formula; symmetry; case; theory; computed band gap [eV]; experimental value
polar orthorhombic zirconium(IV) oxide; -; under biaxial strain of +2% in the (001) plane; LAK; 4.54; ZrO2 (phase not stated): band gap 5.8 eV (gate oxide)
tetragonal ordered MgS0.8Se0.2; No. 139; -; revTPSS; 2.88; -
monoclinic Al5InGa2Sb2As6; No. 6; [010] axis strained uniaxially by -1%; DFT-PBE; 0.59; -
monoclinic Sn2Ge2SeS2Te; No. 6; -; GW (G0W0@PBE); 0.64; -
trigonal GaAlNP; No. 156; -; AM05; 0.00; -
CaMg2Bi2; P-3m1; -; WC; 0.44; -
PtNiGeSi; P21; -1.5% uniaxial strain along [100]; SCAN; 0.00; -
2H-WSe2; P63/mmc; -4.5% uniaxial strain along [0001]; HSE06@PBE; 1.02; unstrained WSe2 (2H, P63/mmc): band gap 1.2 eV (bulk, indirect)
InAlO3; P63/mmc; +1% uniaxial strain along [0001]; PBEsol0; 4.62; -
cubic silver(I) metaphosphate (AgPO3); No. 227; -; DFT-HSE06; 2.54; -
rhombohedral ordered Sn0.5Ge0.25Si0.25; No. 160; -; DFT-HSE06; 0.24; -
orthorhombic K2CuAs; No. 63; P = 3 GPa; PBEsol0; 2.57; -
monoclinic ditantalum pentoxide (Ta2O5); No. 12; under biaxial strain of -0.5% in the (001) plane; HSE06@PBE; 3.90; Ta2O5 (phase not stated): band gap 4.0 eV (n-type)
hexagonal Ba3P; No. 193; -; AM05; 0.00; -
tetragonal lead zirconate titanate 50/50 (Pb2ZrTiO6); No. 99; -; B3LYP; 4.10; -
rhombohedral Pd5PbGe; No. 160; -; DFT-PBEsol; 0.00; -